Simulation summary

| formula | case | theory | d(Mo-H) for the reacting bond of reactant 1 [Å] | Mo-H Mayer BO (reacting bond, reactant 1) | Hirshfeld charge q_Mo in reactant 1 [e] | length of the reacting Si–N bond in the second reactant [Å] | Si–N Mayer bond order in the second reactant (reacting bond) | Hirshfeld partial charge on the Si atom of the second reactant [e] |
|---|---|---|---|---|---|---|---|---|
| gas-phase reaction MoH2Cp2 + Si(NH2)4 → MoH(NH2)Cp2 + SiH(NH2)3 | second reactant: a molecular model of an amino group; surface modeled: silicon nitride | ωB97X-D3(BJ) | 1.67 | 0.84 | 0.35 | 1.72 | 1.18 | 0.46 |